Calculated properties

compound, symmetry, case, theory, remark, result
ZrPu₂Ca₃N₆, C2/m, -, r2SCAN meta-GGA, -, magnetic polarization J 0.54 T
C₄H₇CdIN₂OS₂, P2₁/c, -, r2SCAN+rVV10, -, CBM effective mass 3.70 mₑ
LaCoNiGe2, I-4m2, -, r2SCAN meta-GGA, -, magnetic polarization J 0.22 T; DOS spin polarization at E_F -1 %
C7H14BiNO2S2, P21, -, r2SCAN+rVV10, -, DOS effective mass m_d* of the conduction band 5.5 mₑ; effective density of states in the conduction band at 300 K 3.3e+20 cm^-3; energy of the next conduction band above the lowest one 0.07 eV; hole mass 3.0 mₑ; density of states effective mass of holes 7.1 mₑ; 300 K effective density of valence-band states N_V 4.8e+20 cm^-3
IrV₈Ta₃, R3m, -, r2SCAN meta-GGA, -, ΔE_f -0.19 eV per atom
In₂ZrSc, Pmmm, -, r2SCAN meta-GGA, -, 3d-projected electron count per Sc site in the occupied bands 1.9; occupied Sc 3d band center relative to the Fermi level -1.49 eV; 4d-projected electron count per Zr site in the occupied bands 3.1; occupied Zr 4d band center relative to the Fermi level -1.59 eV; 5s-projected electron count per In site in the occupied bands 1.1; occupied In 5s band center relative to the Fermi level -6.06 eV
CoSc₄Se, Pnma, -, r2SCAN meta-GGA, -, plasma frequency 1.60 eV; rms band velocity at the Fermi level 1.65 ×10⁵ m/s; interconnect figure of merit ρλ 35.5 ×10⁻¹⁶ Ω m²; plasma frequency along the direction where it is lowest 0.80 eV; Drude plasma energy (maximum over directions) 2.46 eV; figure of merit ρλ along the optimal transport axis 16.0 ×10⁻¹⁶ Ω m²
TiTe₂O₆, P2₁/c, -, r2SCAN meta-GGA, -, CBM effective mass 1.10 mₑ
CrOSe, C2/m, -, r2SCAN meta-GGA, -, 11 component of the elastic stiffness tensor in Voigt notation 181 GPa; 12 component of the elastic stiffness tensor in Voigt notation 60.2 GPa; 13 component of the elastic stiffness tensor in Voigt notation 82.4 GPa; 22 component of the elastic stiffness tensor in Voigt notation 170 GPa; 23 component of the elastic stiffness tensor in Voigt notation 51.2 GPa; 33 component of the elastic stiffness tensor in Voigt notation 253 GPa
WO₃, R3̄c, -, r2SCAN+SOC, -, SOC-induced valence-band spin splitting 0.00 meV; k-linear spin-splitting coefficient of the valence band 0.00 eV Å; spin-orbit-induced spin splitting in the conduction band 0.00 meV; linear spin-splitting coefficient of the conduction band 0.00 eV Å
AlSc₅, Cmmm, -, r2SCAN meta-GGA, -, 3d-projected electron count per Sc site in the occupied bands 1.9; occupied Sc 3d band center relative to the Fermi level -1.03 eV; 3p-projected electron count per Al site in the occupied bands 2.8; occupied Al 3p band center relative to the Fermi level -1.84 eV
Sn₆Ir₄Y, I4̄2m, -, r2SCAN meta-GGA, -, ΔE_f -0.45 eV per atom
CrSbSe₄, C2/m, 121Sb Mössbauer spectrum, r2SCAN+rVV10, -, quadrupole coupling eQV_zz at the Sb site 1.96 mm/s; EFG V_zz (Sb) -4.48 ×10²¹ V/m²; η_Q(Sb) 0.36
Pd₂S₃, Pmmn, -, r2SCAN+rVV10, elastically unstable, 11 component of the elastic stiffness tensor in Voigt notation 105 GPa; 12 component of the elastic stiffness tensor in Voigt notation 50.8 GPa; 13 component of the elastic stiffness tensor in Voigt notation 9.5 GPa; 22 component of the elastic stiffness tensor in Voigt notation 97.5 GPa; 23 component of the elastic stiffness tensor in Voigt notation 6.7 GPa; 33 component of the elastic stiffness tensor in Voigt notation 36.0 GPa
Al₅V₄, I4/mmm, -, r2SCAN meta-GGA, -, average volume per atom 14.7 Å³ per atom
Mo₃TaZr₂, R3̄m, -, r2SCAN meta-GGA, -, EFG V_zz (Zr) 0.88 ×10²¹ V/m²; η_Q(Zr) 0.00; magnitude of the Zr quadrupole coupling constant 3.73 MHz; highest pure quadrupole resonance frequency of zirconium 1.12 MHz; EFG V_zz (Ta) -5.81 ×10²¹ V/m²; η_Q(Ta) 0.00